First-principles data

Cr₂WO₆ (space group #162)
functional: DFT (r2SCAN)
bulk modulus B: 261 GPa

Zr₂Fe₃Ga (space group #194)
functional: DFT (r2SCAN)
enthalpy of formation: -0.33 eV atom⁻¹

scandium(III) fluoride (ScF₃) (space group #221)
functional: DFT (r2SCAN)
shear elastic modulus: 44 GPa
modulus of elasticity in tension: 115 GPa

Fe2Sb2O7 (space group Fd-3m)
functional: r2SCAN+U
enthalpy of formation: -1.54 eV atom⁻¹

PdCuBe2 (space group P4/mmm)
functional: DFT (r2SCAN)
atomic volume: 10.4 Å3/atom

Sc₂HfTe₃ (space group #148)
functional: DFT (r2SCAN)
calculated density: 7.29 g cm⁻³
cohesive energy: 4.60 eV atom⁻¹
N(EF): 0.82 per eV per atom

thallium monobromide (TlBr) (space group #63)
functional: hybrid DFT (HSE06)
calculated energy band gap: 2.69 eV
observed: TlBr (Pm-3m): band gap = 2.7 eV

Cs₂PbHgF₆ (space group #225)
functional: r2SCANh
enthalpy of formation: -2.46 eV atom⁻¹

Nd(OH)₃·H₂O (space group #11)
functional: DFT (r2SCAN)
atomic volume: 9.1 Å3/atom

ScTiBe4 (space group P-3m1)
functional: DFT (r2SCAN)
atomic volume: 12.0 Å3/atom

FeCoAs (space group #189)
functional: DFT (r2SCAN)
enthalpy of formation: -0.03 eV atom⁻¹

LaMgNi₄B₄ (space group #5)
functional: DFT (r2SCAN)
calculated density: 6.05 g cm⁻³
E_compound − E_competing phases: 97 meV/atom
cohesive energy: 5.26 eV atom⁻¹
N(EF): 0.35 per eV per atom

vanadium dihydride (VH₂) (space group #194)
functional: DFT (r2SCAN)
net magnetization: 0.00 μ_B/atom

TiTa3Se2 (space group P4mm)
functional: DFT (r2SCAN)
enthalpy of formation: -0.70 eV atom⁻¹

GaAlTe3 (space group Pcca)
functional: r2SCAN+rVV10
net magnetization: 0.00 μ_B/atom

antimony(III) iodide (SbI₃) (space group #62)
functional: r2SCAN+rVV10
net magnetization: 0.00 μ_B/atom